Task: estimate the r²SCAN result for KAlSbH [R3m] (+2% biaxial strain in the (0001) plane).
Answer: minimum optical phonon frequency ω_min at the Γ point (imaginary modes negative) 81.18 1/cm, mean clamped-ion dielectric constant 6.179, orientationally averaged refractive index in the long-wavelength limit 2.486 and refractive index difference ne − no -0.676